| crystal | symmetry | system | functional | remark | result |
|---|---|---|---|---|---|
| B11 TiAg | P4/nmm | - | rev-vdW-DF2 | - | density of states within about 0.4 eV of the Fermi energy 0.618 states/eV per atom |
| PtNi5GeSi5 | Pm | neutral nickel-site vacancy (V_Ni) (site 3 of 5), 24-atom simulation cell | HSE06 hybrid DFT | - | density of states within about 0.4 eV of the Fermi energy 0.221 states/eV per atom |
| Sr4Zn3Ga | Pmm2 | neutral zinc-site vacancy (V_Zn) (site 1 of 3), 32-atom simulation cell | r2SCAN meta-GGA | - | density of states within about 0.4 eV of the Fermi energy 0.758 states/eV per atom |
| Zr3Ti2Sb3 | P63/mcm | Nb substituting for Ti, 1 in 8 | r2SCAN+rVV10 | - | density of states within about 0.4 eV of the Fermi energy 0.822 states/eV per atom |
| Ba2Au4Sn3Sb | C222 | calcium-for-barium substitution (Ca_Ba), substitution level 1/6 | HSE06 hybrid DFT | - | density of states within about 0.4 eV of the Fermi energy 0.372 states/eV per atom |
| Ca2Au3Bi | P6/mmm | magnesium-for-calcium substitution (Mg_Ca) (next to 12 Au and 2 Ca), substitution level 1/12 | HSE06 hybrid DFT | doubtful | density of states within about 0.4 eV of the Fermi energy 0.296 states/eV per atom |
| Sc3AsS2 | Immm | neutral sulfur self-interstitial (S_i), 30-atom simulation cell | r2SCAN+rVV10 | - | density of states within about 0.4 eV of the Fermi energy 0.415 states/eV per atom |
| MoReS3Te | Pmn21 | - | HSE06+D3(BJ) | - | density of states within about 0.4 eV of the Fermi energy 0.475 states/eV per atom |
| TaCuAl2 | P4/mmm | neutral Cu-on-Al antisite, 32-atom cell | DFT (PBEsol) | - | density of states within about 0.4 eV of the Fermi energy 0.309 states/eV per atom |
| Ta2Nb4CN5 | P-6m2 | - | HSE06 hybrid DFT | - | density of states within about 0.4 eV of the Fermi energy 0.220 states/eV per atom |
| WMo3 | P2/m | tantalum-for-tungsten substitution (Ta_W), substitution level 1/8 | r2SCAN meta-GGA | - | density of states within about 0.4 eV of the Fermi energy 0.548 states/eV per atom |
| TaNbMo2S7Se | Cm | - | rev-vdW-DF2 | - | density of states within about 0.4 eV of the Fermi energy 0.516 states/eV per atom; Ta2Mo2S7Se–Nb2Mo2S7Se mixing energy (Cm endmembers as reference) 0.824 meV/atom |
| Pt7Ag2 | P-31m | Pd substituting for Pt (next to 6 Ag and 6 Pt), 1 in 21 | r2SCAN meta-GGA | - | density of states within about 0.4 eV of the Fermi energy 1.015 states/eV per atom |
| LaNiRhSn2 | P4/nmm | neutral nickel-site vacancy (V_Ni), 30-atom simulation cell | r2SCAN+rVV10 | - | density of states within about 0.4 eV of the Fermi energy 0.545 states/eV per atom |
| SrGa2Al6 | P4/mmm | nickel-for-aluminum substitution (Ni_Al) (site 2 of 3), substitution level 1/24 | MS0 | doubtful | density of states within about 0.4 eV of the Fermi energy 0.389 states/eV per atom |
| La2ZnGa3Al4 | P-4m2 | silicon-for-gallium substitution (Si_Ga) (5-fold site), substitution level 1/12 | r2SCAN meta-GGA | - | density of states within about 0.4 eV of the Fermi energy 0.374 states/eV per atom |